{"compound": "interstitial O near the interface of Al2O3 on cation-terminated In0.5Ga0.5As(001)", "system": "0.7 Å into the In0.5Ga0.5As from interface 2, the lower cation-terminated (001) face of In0.5Ga0.5As against Al2O3, bonded to 1 As + 1 In at charge +2, bonded to 1 Al + 1 Ga + 1 In at charge -2", "method": "HSE06", "remark": "one site in one model; one charge is only metastable; this method missed its lab check", "optical (vertical) defect level for charge +2 → +1, referenced to the valence band edge of In0.5Ga0.5As [eV]": -0.10, "Franck-Condon shift in the final state of the +2 → +1 charge transition [eV]": 0.43, "offset ΔQ of the potential energy minima in the configuration coordinate diagram, +2/+1 [amu^½ Å]": 4.9}
{"compound": "single indium vacancy near the interface of fully strained In0.5Ga0.5As on (001)-oriented InP", "system": "0.8 Å into the InP from interface 1, at a site bonded to 2 As + 2 P", "method": "HSE06", "remark": "one site in one model; one charge is only metastable; the defect moves or rebonds away from this site; a broken-symmetry spin state; this method missed its lab check; includes rebonding", "optical (vertical) defect level for charge 0 → -1, referenced to the valence band edge of In0.5Ga0.5As [eV]": 1.04, "Franck-Condon shift in the final state of the 0 → -1 charge transition [eV]": 0.46, "offset ΔQ of the potential energy minima in the configuration coordinate diagram, 0/-1 [amu^½ Å]": 26.6}